[PBEsol] SnGeSeTe (11-20) surface (space group R3m), slab thickness = 10.5 Å: ionization energy = 4.50 eV
[HSE06] Cd4ZnS4Te (11-20) surface (space group R3m), slab thickness = 8.3 Å: ionization energy = 6.09 eV
[MGGAC] CdZn3S2Te2 (space group P3m1), (11-20) surface, 4.1 Å film: ionization energy = 6.31 eV
[HISS] FrTlCl3 (110) surface (space group Fm-3m), slab thickness = 15.6 Å: ionization energy = 7.01 eV
[TASK] In5GaTeSe5 (space group Cm), nanosheet, thickness of 2 layers (remark: doubtful): ionization energy = 5.72 eV
[r²SCAN+SOC] CaHgSn (11-20) surface (space group P63mc), slab thickness = 9.6 Å: ionization energy = 3.56 eV
[HSE12] AgCl (100) surface (space group P42/mnm), slab thickness = 3.5 Å: ionization energy = 6.57 eV [experimental value: AgCl (Fm-3m): ionisation energy = 7.55 eV (UPS)]
[PBEsol] Na2MgSnSe4 (100) surface (space group I-4), slab thickness = 6.9 Å: ionization energy = 5.75 eV
[r2SCAN] AgTl2VCl6, thin (10-10)-oriented layer, thickness ≈ 12 Å, indices referred to the ordered cell: ionization energy = 5.71 eV
[PBEsol] Cu2CdGeS3Te (010) surface (space group Cm), slab thickness = 15.8 Å: ionization energy = 5.34 eV
[TM] PtTeSe4 (space group P-1), nanosheet, thickness of 2 layers: ionization energy = 5.15 eV
[SOGGA] Mg2HgZn2Te5 (100) surface (space group Imm2), slab thickness = 4.4 Å: ionization energy = 5.46 eV
[HISS] Sn5SSe4 (110) surface (space group I4/mmm), slab thickness = 11.8 Å: ionization energy = 4.60 eV
[HSE06] RbVO3 (010) surface (space group Pbcm), slab thickness = 11.3 Å (remark: doubtful: the run may have ended in a false, metastable or unconverged electronic or spin state): ionization energy = 7.30 eV
[HSE06] UCdO4 (010) surface (space group Cmmm), slab thickness = 14.1 Å: ionization energy = 7.78 eV
[PBEsol] CsRbCaCl4, thin (100)-oriented layer, roughly 8 angstroms thick: ionization energy = 5.96 eV
[r2SCAN] In4AlAs2Sb3 (100) surface (space group Imm2), slab thickness = 6.6 Å: ionization energy = 4.83 eV
[TM] Li2BaAs2 (100) surface (space group I4/mmm), slab thickness = 9.0 Å: ionization energy = 2.88 eV
[HSE06] ZnSb2 (space group P43212), (001) surface, 10.5 Å film: ionization energy = 4.76 eV
[mBEEF] ScSbSe2Te (space group Cm), nanosheet, 1 layer thick (remark: doubtful): ionization energy = 5.42 eV
[r2SCAN] Mo2Se3Te, nanosheet (remark: doubtful): ionization energy = 5.64 eV
[r2SCAN] CaCu4P2 (space group P42/mnm), (001) surface, 3.7 Å film: ionization energy = 4.01 eV
[TASK] BaAg2SiSe2Te2 (100) surface (space group C2), slab thickness = 7.3 Å: ionization energy = 5.46 eV
[HISS] Cd3ZnS3Se (space group Cm), (010) surface, 10.2 Å film: ionization energy = 6.88 eV